| formula | symmetry | case | method | remark | maximum zone-center phonon frequency (no LO-TO splitting) [1/cm] |
|---|---|---|---|---|---|
| Pt1 Ru1 | P4/mmm | [100]–[001] shear strain: +2.25% | vdW-DF-cx | without LO-TO splitting | 214 |